Y₆N₅F, (010) film, about 10 Å thick ({110} on the underlying cubic axes), with In for the outermost Y
functional: DFT-LDA
electronic DOS in a window of about ±0.2 eV centered on the Fermi energy: 0.171 states/eV per atom

monoclinic ScBN₂ (C2/m, no. 12)
functional: rev-vdW-DF2
remark: doubtful: it includes the strain energy of another functional's geometry
E_f: -1.30 eV per atom

Sb4O7 (P-1)
functional: r2SCAN meta-GGA
ρ_calc: 6.145 g cm⁻³
mean nearest-neighbour distance: 1.989 Å
cell length a: 6.611 Å
length of lattice vector b: 7.384 Å
c-axis length: 7.396 Å
mean bond length at the Sb site for 3-fold coordination: 2.027 Å

cubic In₃ZnPt₄Mg₄ (P-43m, no. 215)
functional: PBEsol+SOC
remark: doubtful: it includes the strain energy of another functional's geometry
E_f: -0.50 eV per atom

rhombohedral Ga₂Ti₅C₃ (R-3m, no. 166), substitutional zinc impurity at the gallium site, 1 in 8
functional: r2SCAN+SOC
electronic DOS in a window of about ±0.4 eV centered on the Fermi energy: 0.349 states/eV per atom

orthorhombic NiRu₂Mo (Imm2, no. 44), (100) face, 8.1 Å film
functional: vdW-DF2
remark: doubtful: it includes the strain energy of another functional's geometry
specific surface energy: 2.04 J/m^2

hexagonal In₂AgNi₃ (P-6m2, no. 187), neutral silver-on-nickel antisite defect, 36-atom cell
functional: DFT-LDA
electronic DOS in a window of about ±0.4 eV centered on the Fermi energy: 0.675 states/eV per atom

monoclinic PtSrBaO₃ (C2/m, no. 12), (100) face, 12.9 Å film
functional: HSE06 hybrid DFT
EA: 0.85 eV

tetragonal Ge (germanium) (P4₃2₁2, no. 96), (100) face, 11.9 Å film, hydrogen-capped
functional: LAK
remark: doubtful: it includes the strain energy of another functional's geometry
surface formation energy with respect to the bulk and H₂ molecules: 0.240 J/m^2

tetragonal Cu₅Pd₄Rh (P4/mmm, no. 123)
functional: r2SCAN meta-GGA
electronic DOS in a window of about ±0.4 eV centered on the Fermi energy: 0.888 states/eV per atom
electron spin polarization in an energy window around EF: -21.70 %
largest on-site spin moment: 0.971 Bohr magnetons

orthorhombic Cu₂MgSiS₂Se₂ (Fmm2, no. 42), substitutional antimony impurity at the silicon site, 1 in 4
functional: DFT-LDA
computed largest eigenvalue gap in the neighborhood of the Fermi level: 0.490 eV
computed occupied-unoccupied gap: 0.000 eV

monoclinic W₂Ta₂C₃Si (C2/m, no. 12), (010) face, 6.1 Å film
functional: HSE12s
computed bandgap energy: 0.00 eV